CoNiAl2 (P21) by DFT (LDA) (remark: doubtful: it includes the strain energy of another functional's geometry) => ΔE_f -0.57 eV per atom
Pt2HgSe3 (P-3m1), V_{Se}× center, pure-element reservoirs, 36-atom supercell by DFT (LDA) => energy of formation 2.86 eV
Mg3Au (P63/mmc), Hg_{Au} center, 1/8 substitution by DFT-PBEsol (remark: doubtful: it includes the strain energy of another functional's geometry) => ΔE_sub 0.62 eV
C15 ZrNi2, Na_{Zr} center, 1/8 substitution by PET-OMAD-S (machine-learned potential) => ΔE_sub 1.46 eV